Calculated properties

We ran r²SCAN on ZrTi2O6 [P1, No. 1] and found that its shear modulus G is 67.8 GPa, its elastic modulus (E) is 180 GPa, its lateral contraction ratio ν is 0.33, its mass density is 4.79 g cm⁻³, its bulk modulus is 161 GPa and its universal anisotropic index is 1.2. In experiments on ZrTi2O6 (srilankite, Pbcn), the density is 4.77 g/cm³.